DFT results

Sr2ZnSbAs (Cmc21, #36) / PET-OMat-S+D3(BJ) (machine-learned potential) (remark: without LO-TO splitting) / highest-frequency Γ mode without LO–TO splitting: 219 cm-1